First-principles data

r2SCAN+rVV10//rev-vdW-DF2 run on reaction Ru(CH2CHCH2)2(cod)* → Ru(CH2CHCH2)(CH2CCH2)(cod)* + H* on Ru(0001) precovered with 10.1 H per nm², 1.59 nm² cell, cod: 1,5-cyclooctadiene (remark: the same calculation in rev-vdW-DF2 missed its lab check on clean surfaces' barriers; the search may have missed a lower arrangement of the layer; any barrier to entering the layer is left out) finished: transition-state energy referenced to the vapour-phase reactant = -0.76 eV
HSE06 run on F_O in amorphous Ga-Zn oxide (Ga:Zn = 5:1), 8 sites averaged, 3 Ga about the substituted O (remark: a learned potential made the glass; not checked against measurements) finished: Fermi level, counted upwards from the conduction band minimum, at which the ion takes two electrons and parts into a neutral O vacancy and a distant ion (charge +1) = -0.12 eV
r2SCAN run on InGaZnO₄:Si (R3m) at a doping concentration of 4.9×10²⁰ cm⁻³ (4% of Zn replaced), Ga/Zn layer-ordered crystal, periodic neutral dopants on C_s sites, pristine r2SCAN cell, no SOC (remark: not checked against measurements) finished: E_F − E_C = 1.122 eV
RPBE run on Pd at the fcc Cu Σ27(115)[11̄0] symmetric tilt grain boundary, Γ = 1/1.00 atoms/nm² (remark: the same calculation in r2SCAN missed its lab check) finished: segregation energy at the most stable site, relative to a substitutional site in bulk Cu (negative = favorable segregation) = -0.23 eV
PBE0-D3(BJ)/SMD//B3LYP-D4 run on reaction of the HF₂⁻ anion with Al(OH)₂(H₂O)–NHAl(OH)₂(H₂O) (model compound for AlN) that cleaves the Al–N linkage in water, pathway with the entering group first bound to the metal, at 1 M etchant with 3 more explicit waters (remark: this method missed its lab check; the metal has fewer neighbors than in many solids, so may react far more easily than its film; the metal may hold too few waters; ωB97M-V's barriers on metals are below measured ones; forms with a further bridge, which can be much lower, were left out) finished: decadic logarithm of the Eyring–Polanyi rate per bond in s⁻¹ at 25 °C with etchant at 1 mol dm⁻³ = 5.7
PBEsol + non-self-consistent spin-orbit coupling on rescaled r2SCAN geometries run on Pd₂Al₃ [P3̄m1, trigonal] finished: bulk N(E_F) = 0.239 states/(eV atom)
r2SCAN molecular dynamics run on GaN(0001) covered with ¾ Cl per top-layer Ga, one impact of a neutral 15 eV Ar atom, normal impact, aimed 0.1 Å from the top Ga atom, perpendicular distances of the path 1.78 Å to Cl 1.8 Å above the top and 1.85 Å to Cl 1.8 Å above the top, slab temperature 0 K, depth zero at the host's highest atom, positive into the slab, negative above (remark: one trajectory, not a mean) finished: E_kin of the slab at 1.3 fs = 0.00 eV, E_kin of the slab at 8.9 fs = 0.00 eV, E_kin of the slab at 16.6 fs = 0.01 eV, E_kin of the slab at 24.8 fs = 0.28 eV, E_kin of the slab at 30.4 fs = 1.16 eV, E_kin of the slab at 34.6 fs = 2.36 eV
PBEsol ΔSCF on r2SCAN+rVV10 geometries run on F–Si(100)(2×1) with one Si–F bond per dimer atom, Al atom (bonded to O and 2 C, and to F of the surface) of intact adsorbed AlMe2(OiPr), coverage 0.85 × 10¹⁴ cm⁻² (remark: its lab check passed, but had no case like this; its calibration, in a metal, may not carry over; at best metastable, as a reacted form is lower) finished: E_B(Al 2p3/2) (adsorbate-free surface E_vac = 0, calibrated to one experimental line) = 80.13 eV